- extra F atom at an interstitial site near the amorphous HfO2/amorphous InGa3Zn2O8 interface, 5.4 Å into the amorphous InGa3Zn2O8 from interface 1, bonded to 1 Ga at charge +1, bonded to 2 Zn at charge -1: HSE06 (remark: one site in one model; a metastable level; the glass itself may hold the carrier; this method missed its lab check; includes rebonding) vertical transition level relative to the a-InGa3Zn2O8 valence band maximum, q = 0 → -1 3.15 eV, relaxation energy after the vertical transition from charge 0 to -1 2.37 eV, mass-weighted structural difference between the equilibrium geometries in charge states 0 and -1 24.5 amu^½ Å